First-principles data

## tetragonal Y$_2$ScTe$_2$ (No. 127)
r2SCAN+SOC results
calculated energy band gap: 0.0 eV

## triclinic ordered GaSe$_{0.375}$S$_{0.625}$ (No. 1)
DFT-LDA results
calculated widest DOS gap near the Fermi level E$_F$: 1.143 eV
calculated E$_{LUMO}$ − E$_{HOMO}$: 1.143 eV

## trigonal Ga$_3$Al$_2$BAs$_6$ (No. 156)
HSE06 hybrid DFT results
calculated widest DOS gap near the Fermi level E$_F$: 0.795 eV
calculated E$_{LUMO}$ − E$_{HOMO}$: 0.795 eV

## InGa2AlSb4 (P-42m), Sn substituting for Ga, 1 in 8
MACE-MPA-0 (machine-learned potential) results
substitutional energy: 0.5 eV

## MgSn4Se5 (C2/m)
r2SCAN meta-GGA results
electronic density of states near the Fermi level (within about 0.4 eV): 0.052 states/eV per atom

## tetragonal ordered MnAl$_{0.25}$Ga$_{0.75}$Ge (No. 107)
PET-OMat-S (machine-learned potential) results
bulk modulus K: 108 GPa

## orthorhombic Ta$_5$GaB$_2$ (No. 69), neutral Ga monovacancy, supercell size: 32 atoms
r2SCAN+D3(BJ) results
electronic density of states near the Fermi level (within about 0.4 eV): 0.530 states/eV per atom

## CsKSiH6 (F-43m)
PET-OMat-S (machine-learned potential) results
remark: without LO-TO splitting
maximum zone-center phonon frequency (no LO-TO splitting): 1741 1/cm

## fluorite-type platinum dialuminide (No. 225)
sX-LDA results
electronic density of states near the Fermi level (within about 0.2 eV): 0.341 states/eV per atom
average Fermi velocity: 11.65 10⁵ m/s

## MgCdSTe (Pmm2), neutral Cd vacancy, 32-atom cell, from the pure elements
DFT-LDA results
defect formation energy: 2.8 eV

## Ti3Nb2CN4 (C2/m)
SCAN results
remark: doubtful: it includes the strain energy of another functional's geometry
formation energy per atom: -1.5 eV per atom

## tetragonal SrMg$_2$In$_9$ (No. 123), Au at the Mg position, substitution level 1/8
DFT (PBEsol) results
substitutional energy: 0.2 eV

## rhombohedral TiSiC$_2$ (No. 160)
DFT (PBEsol) results
remark: without LO-TO splitting
maximum zone-center phonon frequency (no LO-TO splitting): 810 1/cm

## rhombohedral YNbNi$_2$Sn$_2$ (No. 160), Ca at the Y position, substitution level 1/4
optB88-vdW results
substitutional energy: 1.0 eV

## rhombohedral Mn$_4$Co$_3$ (No. 148), neutral Mn on the Co site, cobalt-rich, 28 atoms/cell
DFT (PBEsol) results
remark: doubtful
defect formation energy: 0.1 eV

## monoclinic MgHg$_3$Zn$_2$S$_6$ (No. 8), neutral S monovacancy (next to 3 Hg and 1 Mg), 36-atom simulation cell, with respect to the elemental phases
N12 results
remark: doubtful: it includes the strain energy of another functional's geometry
defect formation energy: 1.6 eV